Simulation summary

adsorbed H₂O₂ on Cu(111) by rev-vdW-DF2 → change in zero-point vibrational energy (ZPVE) upon adsorption 0.02 eV, net Bader charge of the adsorbate -0.06 e, Δφ on adsorption at 0.9 nm² per adsorbate 0.07 eV, highest harmonic wavenumber of the adsorbate 3525 cm-1
1 ML H(fcc)/Ru(0001), surface Ru atom (bonded to 2 H and 9 Ru, and to Mo of the adsorbate; 0.7 Å above the adsorbate-free surface's top heavy atom) beside reacted Mo(NMe2)4 (turned into C8H25MoN4 (with H from the slab, on Ru)), adsorbed at a surface density of 0.99 × 10¹⁴ per cm² by r2SCAN ΔSCF on r2SCAN+rVV10 geometries (remark: its lab check passed, but had no case like this; other products may be lower) → Ru 3d5/2 core-electron binding energy (CEBE) from EF on a scale anchored to one measured line 280.01 eV, ΔBE(Ru 3d5/2) vs. the substrate peak 0.02 eV, initial-state term of ΔEB(Ru 3d5/2) relative to the substrate line -0.23 eV, relaxation contribution to the Ru 3d5/2 chemical shift with respect to the substrate peak 0.25 eV
sinoite (Si₂N₂O), oxygen divacancy (V_O–V_O), ground-state configuration in each charge state by r2SCAN (remark: its two charges lie on unlike sites or axes; not checked against measurements) → (+2/0) CTL above the VBM 0.63 eV, linear pressure coefficient of ε(+2/0) − E_VBM -34 meV/GPa, pressure coefficient of EC − ε(+2/0) 100 meV/GPa
diamond cubic Si, substitutional N, charge +1, atom: Si with 1 N at 2.02 Å and 3 Si at 2.41 Å, 2.0 Å from the defect by r2SCAN ΔSCF (remark: such values missed their lab check; one k-point can split like atoms by about 0.3 eV; the frozen core may make Si's shifts 10 to 20% too large) → Si 2p BE shift due to initial-state effects, relative to the perfect lattice 1.48 eV
ion-pair production in the gas phase (e + As(NH₂)₃ → As(NH₂)₂⁺ + NH₂⁻ + e) by ωB97M-V//ωB97X-D3(BJ) (remark: not checked against measurements) → reaction threshold energy from thermochemistry at 0 K 8.64 eV
β-Si₃N₄(0001) with NH₂ and NH coverages of 6.0 and 6.0 nm⁻², band of the symmetric N-H stretch of hydrogen-bonded NH2 bonded to Si (one mode per cell) at the reacting site after the step Mo(CO)6 → Mo(CO)5* + CO, 1.5 nm² supercell by PBEsol (remark: such values missed their lab check in r2SCAN+rVV10; the product may have lower forms) → wave number (harmonic) 3364 cm-1
rhombohedral LaAlO3 [R-3c], vacancy of Al, charge -3, atom: Al with 6 O at 1.81 to 1.92 Å, 3.8 Å from the defect by HSE06 ΔSCF on r2SCAN geometries (remark: such values missed their lab check, which had only other elements) → Al 2p core-level shift relative to the perfect crystal -0.61 eV
gaseous Ir(acac)(chd), name: (acetylacetonato)(1,3-cyclohexadiene)iridium by binary-encounter-Bethe (BEB) theory on Hartree-Fock orbitals with an ωB97M-V threshold (remark: not checked against measurements; Hartree-Fock's electronic state may differ from DFT's) → total cross section for ionization by electron impact at 50 eV 32.2 Å², total cross section for ionization by electron impact at 70 eV 34.4 Å², total cross section for ionization by electron impact at 100 eV 33.8 Å², total cross section for ionization by electron impact at 200 eV 27.3 Å², total cross section for ionization by electron impact at 500 eV 16.2 Å², total cross section for ionization by electron impact at 1000 eV 9.88 Å²
fluorine substituting for oxygen in amorphous InGaZnO₄ generated with a cooling rate of 3 K/ps, original O-site coordination: 1 Zn + 3 In at 1.97, 2.10, 2.27 and 2.45 Å, respectively by HSE06 (remark: a learned potential made the glass; not checked against measurements; one site in one model) → reaction energy ΔE for V_O (charge 0) + ½F₂ → filled site (charge +1) with EF at the conduction band minimum (negative if favourable) -4.65 eV, reaction energy ΔE for V_O (charge +2) + ½F₂ → filled site (charge +1) with EF at the conduction band minimum (negative if favourable) -4.60 eV
one Ca atom on free-standing monolayer 1H-MoS2 with two S vacancies, one in each face and as close as they can be by HSE06+rVV10 on r2SCAN+rVV10 geometries (remark: not checked against measurements) → Eb for penetration through the sheet, from the landing site 5.58 eV
HfO2 on Ga-terminated GaAs(001), O atom (bonded to 3 Hf at 2.04 to 2.14 Å; 6.1 Å into the amorphous HfO2 from the interface) in a stack by HSE06 ΔSCF (remark: atoms' shifts narrowly missed their lab check; one small model of the interface) → O 1s binding energy shift relative to the average inside the amorphous HfO₂ 0.31 eV
a shorted capacitor of polar (Pca21) Hf0.5Zr0.5O2 (001) between W(110) electrodes, 8 cation planes thick, ordered alloy, bcc W strained to fit the film, abrupt single-domain model, polarization counted from cubic fluorite, with 1/2 O removed and 1/2 F added for each outermost cation at its top interface, polarized away from the top interface, planes counted from the interface that the polarization points away from by r2SCAN+rVV10 (remark: not checked against measurements) → average cation charge from Bader analysis in cation layer 1 2.46 e, average cation charge from Bader analysis in cation layer 2 2.67 e, average cation charge from Bader analysis in cation layer 3 2.67 e, average cation charge from Bader analysis in cation layer 4 2.67 e, average cation charge from Bader analysis in cation layer 5 2.67 e, average cation charge from Bader analysis in cation layer 6 2.67 e
B3 AlAs, Sn replacing Al, charge state +1, free-carrier scattering neglected, defect concentration 1 × 10²⁰ cm⁻³ by HSE06 (partly with r2SCAN force constants) + T-matrix and Boltzmann transport (remark: the same calculation in r2SCAN missed its lab check on dopants that give free carriers; the defect's scattering is probably a little low) → average inverse relaxation time for phonon-defect scattering at 0.5 THz 0.026 ns⁻¹, average inverse relaxation time for phonon-defect scattering at 1 THz 0.60 ns⁻¹, average inverse relaxation time for phonon-defect scattering at 1.5 THz 6.3 ns⁻¹, average inverse relaxation time for phonon-defect scattering at 2 THz 76 ns⁻¹, average inverse relaxation time for phonon-defect scattering at 3 THz 52 ns⁻¹, average inverse relaxation time for phonon-defect scattering at 4 THz 33 ns⁻¹
a-TiO₂ with a surface OH coverage of 4.1 per nm², reaction [C4H9O3P]H* + MoCl5 → [C4H9O3P]MoCl4* + HCl at a full inhibitor layer of butylphosphonic acid (bound by BuPO3H2 + OH* → PC4H10O3* + H2O; 3.4 per nm²), 1.46 nm² surface unit cell by r2SCAN+rVV10 (remark: not checked against measurements; from a constrained structure, not a true saddle; one patch of a glass that a learned potential made; the products lie above the transition state) → ETS relative to the separated reactants -0.30 eV
one Ag atom on free-standing graphene with a single C vacancy, at 2% biaxial tension, where it lands by r2SCAN+rVV10 (remark: this method missed its lab check) → out-of-plane distance from the center plane of the sheet 1.52 Å
wurtzite GaN, vacancy–F defect pair (V_Ga–Fᵢ), charge +1, spin 3/2, about C3v symmetry, nucleus: Ga with 4 N at 1.92 to 1.94 Å, 1.92 Å from the atom with the most spin, mean of 6 alike by DD-PBE0 on HSE06 geometries (remark: a state with opposed spins is lower; the ground state is unsure; the isotropic part lacks core polarization) → isotropic hyperfine parameter a(⁶⁹Ga) -34.0 MHz, b(⁶⁹Ga) (axial hf term, A∥ = a + 2b) 0.37 MHz
the gas-phase dissociative electron attachment e⁻ + RuCl3 → RuCl2 + Cl⁻ by B2GP-PLYP-D3(BJ)//ωB97X-D3(BJ) (remark: not checked against measurements) → reaction threshold energy from thermochemistry at 0 K -1.09 eV
Si₄O₅N₂ layer on the (001) surface of silicon, Si atom (bonded to 1 O at 1.67 Å, 1 H at 1.73 Å, 1 N at 1.75 Å and 2 Si at 2.36 to 2.41 Å; bonded to the added H; 0.8 Å into the Si from the interface) at interstitial H (charge -1; 1.9 Å into the Si from the interface) in a stack by r2SCAN ΔSCF on HSE06 geometries (remark: atoms' shifts narrowly missed their lab check; one small model of the interface; the frozen core made Si's shifts 12% too large in test molecules) → ΔEB(Si 2p) relative to the same atom in the defect-free system -0.93 eV
intermediate of the gas-phase reaction SiCl(CH3)3 + Si(NH2)(OSiH3)3 → Si(CH3)3(NH2) + SiCl(OSiH3)3, singlet, whose only reacting bonds are the old Si-N and the new Si-N; second reactant: a molecular model of an amino group on oxide; surface modeled: silicon oxynitride by ωB97X-D3(BJ) → S_rel (298 K, 1 bar, separated reactants as zero) -210.8 J/(mol K), Cl–H distance for the extra bond between the two reactants 1.79 Å, MBO(Cl–H) for the additional bond between reactants 1 and 2 0.39, Hirshfeld charge of the first reactant fragment -0.09 e
bare Rh(111) slab, N atom (in C6H18HfN3; bonded to 2 C and Hf) of the adsorbed product of the step Hf(NMe2)4 → Hf(NMe2)3* + NMe2*, adsorbed at a surface density of 1.01 × 10¹⁴ per cm² by RPBE ΔSCF on r2SCAN+rVV10 geometries (remark: its lab check passed, but had no case like this; the product may have lower forms; the hole is probably overscreened in this small cell) → N 1s core-electron binding energy (CEBE) from EF on a scale anchored to one measured line 397.98 eV
α-quartz SiO2 [P3221], C on Si's site next to F on O's site, charge 0, spin 1/2, about C1 symmetry, nucleus: Si with 4 O at 1.61 to 1.64 Å, 2.66 Å from the atom with the most spin by r2SCAN on HSE06 geometries (remark: the isotropic part lacks core polarization) → isotropic hyperfine constant a(²⁹Si) -5.79 MHz, A_dip(²⁹Si) (A∥ = A_iso + 2A_dip) -1.57 MHz
indium zinc oxide (amorphous, 1 In per 3 Zn), O atom (neighbours Zn at 1.94 Å (which has 3 O), Zn at 1.94 Å (4 O), Zn at 2.01 Å (5 O), Zn at 2.18 Å (5 O); 2.71 Å from the defect) at an O vacancy holding two H (charge +1; as two H on metals; the missing O was bonded to 1 In and 3 Zn; nearest metals Zn at 1.9 Å, Zn at 2.1 Å, Zn at 2.2 Å, In at 2.4 Å and Zn at 3.0 Å) by r2SCAN (remark: a learned potential made the glass; the structure isn't a minimum in HSE06; this form is never the stable one in HSE06) → ¹⁷O isotropic hyperfine coupling constant -8.0 MHz, principal ¹⁷O hyperfine coupling constant of smallest magnitude 4.1 MHz, intermediate-magnitude principal value of the ¹⁷O hyperfine tensor 4.4 MHz, largest-magnitude principal component of the oxygen-17 hyperfine interaction -32.4 MHz
adsorbed AlH(CH₃) on Al/Ir-terminated IrAl(110) by r2SCAN+rVV10//rev-vdW-DF2 (remark: the same calculation in rev-vdW-DF2 missed its lab check; a bond is so stretched that an adsorbate may be little more than its pieces) → E_f relative to Al(s) and CH₄(g) -2.11 eV
regular Si-O bond near the interface of Al2O3 on Si(001), 0.0 Å into the Si from interface 1, the upper (001) face of Si against Al2O3, total charge 0, reaction: Si-O + H2O → Si-OH + H-O by HSE06 + transition-state theory with a kT/h prefactor (remark: one path at one site in one model; the bonds that change differ from those named; not checked against measurements) → log10 of the zero-point-energy-corrected forward reaction frequency in Hz (s⁻¹) at 125 °C -13.6, log10 of the zero-point-energy-corrected forward reaction frequency in Hz (s⁻¹) at 400 °C -2.5, log10(k_reverse [s⁻¹]) at 125 °C, incl. ZPE 1.6, log10(k_reverse [s⁻¹]) at 400 °C, incl. ZPE 6.5